Computed values

Task: estimate the r²SCAN result for a chlorine interstitial defect (Cl$_\text{i}$) in Al$_{4}$Ca (I4/mmm) (remark: a host atom left its site as it relaxed; may depend on the cell's size).
Answer: relaxation volume V$_{rel}$ calculated with a supercell of 180 lattice sites 29.8 Å3 and distance from the point-defect atom to the closest aluminum atom 2.29 Å